With HSE06-D3(BJ)//r2SCAN+rVV10, we obtain for the etch step (*Si)3SiF + CF3(g) → (*Si)2SiF(CF3) + *Si• (CF3• breaking the Si-Si back bond) on Si(111) with a full layer of F, one on each top Si atom (1.15 nm² surface cell) (remark: this method missed its lab check on barriers; semilocal DFT tends to lower or remove radicals' barriers) an activation barrier (from the adsorbed state) of 0.90 eV, a transition-state energy (relative to the separated reactants) of 0.78 eV and an overall barrier (largest rise from any state to a later one) of 0.90 eV.
Calculations on the reaction O-H* + Si(nPr)(OMe)3 → O-Si(nPr)(OMe)2* + MeOH (first ligand exchange) on amorphous SiO2 with 4.1 OH/nm² (1.45 nm² surface cell) with HSE06-D3(BJ)//r2SCAN+rVV10 (remark: r2SCAN+rVV10 missed its lab check on barriers; one patch of a glass that a learned potential made) yield an activation barrier (from the adsorbed state) of 1.57 eV, a transition-state energy (relative to the separated reactants) of 0.02 eV, a reverse barrier (from the adsorbed products) of 1.56 eV and an overall barrier (largest rise from any state to a later one, desorption included) of 1.57 eV.